DFT results

| formula | space group | system | functional | remark | result |
|---|---|---|---|---|---|
| tetragonal CuAlBr4 | I-4 | - | PBEsol | - | bulk modulus K 9 GPa |
| hexagonal Zn4InGaO7 | P63/mmc | under biaxial strain of -3.6% in the (11-20) plane | r2SCAN | - | volume per atom 11.4 Å3/atom |
| orthorhombic MoC | Cmcm | at 8 GPa | PBEsol | without LO-TO splitting | ω_max(Γ) 580 cm⁻¹ |
| Ti4CuZn | P4/mmm | - | r2SCAN | - | heat of formation -0.16 eV/atom |
| orthorhombic Cd2Mg2S3Se | Pmm2 | - | PBEsol | - | volume per atom 24.4 Å3/atom |
| tetragonal CaCuGa2Ge | I4mm | - | r2SCAN | - | room-temperature resistivity 11.5 μΩ·cm |
| orthorhombic TiAuZnSn | Pmmm | - | HSE06 | - | DOS near EF (about ±0.2 eV) 0.341 states/eV per atom; average Fermi velocity 5.969 10⁵ m/s; shear modulus (VRH average) 50.52 GPa; isotropic Young's modulus in the Voigt–Reuss–Hill (VRH) scheme 132.6 GPa; Hill-averaged Poisson ratio 0.313; polycrystalline longitudinal elastic wave velocity vl 4.265 km/s |
| cubic Mg4ZnCd3Al4 | P-43m | - | PET-OMAD-S (machine-learned potential) | - | shear modulus (VRH average) 18.68 GPa; isotropic Young's modulus in the Voigt–Reuss–Hill (VRH) scheme 49.99 GPa; elastic stiffness constant C11 67.45 GPa; elastic stiffness constant C12 43.54 GPa; elastic stiffness constant C44 25.18 GPa; Hill-averaged Poisson ratio 0.338 |